First-principles data

Q: What does r2SCAN linear response give for L12 MnNi3 in Pm-3m (transition: Curie)?
A: The mean-field Curie temperature by linear response is 1801 K, the Curie-Weiss temperature by linear response is 1801 K and the magnon bandwidth by linear response is 242 meV.

Q: What does r2SCAN give for Pt10Au3Zn3 in P4/mmm?
A: The density is 18.54 g/cm³, the energy above competing phases is 15 meV/atom, the cohesive energy is 4.73 eV/atom and the states at Fermi level is 0.80 per eV per atom.

Q: What does r2SCAN give for RuIr3Zn12 in P-6m2?
A: The bulk modulus is 159 GPa.

Task: estimate the r2SCAN+rVV10 result for SiH in P-3m1.
Answer: density 1.49 g/cm³, energy above competing phases 49 meV/atom and cohesive energy 3.53 eV/atom